DFT results

Within EAM (force field), AuMo<sub>2</sub> in No. 164 (remark: doubtful: the cell and its end members may not have kept one structure) is found to have an enthalpy of mixing ΔH<sub>mix</sub> with respect to pure Im-3m molybdenum and Im-3m gold of 223.4 meV atom⁻¹.